At the HSE06 hybrid DFT level, GeSb4S8 [F-43m] shows a computed band-gap energy of 1.44 eV. At the DD-r2SCANH with spin-orbit coupling level, Rb2Ag2ZrS4 [C222] shows a computed band-gap energy of 3.78 eV. At the HSE06 hybrid DFT level, BiTeSe [C2/m] shows a computed band-gap energy of 1.08 eV. According to HSE06 hybrid DFT, La3BiSe6 [Pnnm] has a computed band-gap energy of 1.38 eV.